1. ZrV2C2 (space group Immm): PET-MAD-S 1.6 (machine-learned potential) lowest optical phonon frequency at Γ (imaginary shown as negative) 155.7 1/cm